Simulation summary

crystal  symmetry  system  method  remark  result
Sn5Si9  Cm, No. 8  Bi atom occupying a Sn lattice site (Bi(Sn)) (site 3 of 5), on 1 of 15 sublattice sites  DFT (LDA)  -  electronic density of states near the Fermi level (within about 0.4 eV) 0.126 states/eV per atom
Sc3In  Pm-3m  -  DFT (LDA)  doubtful: it includes the strain energy of another functional's geometry  enthalpy of formation -0.36 eV atom⁻¹